Computed values

Calculations on Y2CSe (R-3m) with HSE06 yield a theoretical E_gap of 0.4 eV.
With HSE06, we obtain for TiNb2TaC4 (Pmmm, orthorhombic) (remark: doubtful: it includes the strain energy of another functional's geometry) a heat of formation of -0.8 eV per atom.
Calculations on Ag5Cu3 (P4/mmm, tetragonal) (+0.75% uniaxial strain along [110]) with r²SCAN yield a volume of 15 Å³ per atom.
Calculations on La2LuAlO6 (P21/c) with r²SCAN yield an average Al-site bond length (6 nearest neighbors) of 1.935 angstrom.
With optPBE-vdW, we obtain for RbMg4PAs2 (P4/mmm, tetragonal) a theoretical E_gap of 1.4 eV.
Calculations on wurtzite CdSe (P63mc) (+2% biaxial strain in the (10-10) plane) with r²SCAN yield a theoretical minimum direct band gap of 0.926 eV. Experiment gives unstrained CdSe (P63mc) a band gap of 1.7 eV (bulk).
With r2SCAN+rVV10, we obtain for TaPtRhZn (I-4m2, tetragonal) a volume of 15 Å³ per atom.
Calculations on CuPt-ordered In2AsSb (R3m) with r²SCAN yield a crystal density of 5.560 g/cm3, a mean distance to the closest neighbouring atom of 2.697 angstrom, a lattice parameter a of 4.480 angstrom, a c lattice constant of 21.97 angstrom and an average In-site bond length (4 nearest neighbors) of 2.746 angstrom.